crystal, functional, remark, result
amorphous Ge11Sb12Te77, r2SCAN+rVV10, a learned potential made the glass, density 5.683 g/cm³; Young's modulus 20.464 GPa; mean coordination 2.517; mean bond length 2.796 Å; formation energy 0.061 eV/atom
amorphous Sb21Se24.5Te54.5, a learned potential, -, density 5.658 g/cm³; number density 29.767 atoms/nm³; mean coordination 2.691
"an amorphous solid of 25.0% Ag, 25.0% Sb, 50.0% Te by atoms", r2SCAN+rVV10, a learned potential made the glass, density 6.64 g/cm³
amorphous Ta61Ti39 oxide, r2SCAN+rVV10, a learned potential made the glass, density 6.46 g/cm³
amorphous Si56Y44 oxide, a learned potential, -, density 3.635 g/cm³; number density 73.044 atoms/nm³; mean coordination of the cations 5.168
"amorphous SiAlOxNy (Si:Al = 78:22, O:N = 36:64)", r2SCAN+rVV10, a learned potential made the glass, density 2.89 g/cm³
amorphous Mo44B40Co10W6, r²SCAN, a learned potential made the glass, density 9.31 g/cm³
B31Fe56Sc13 glass, r²SCAN, a learned potential made the glass, density 6.06 g/cm³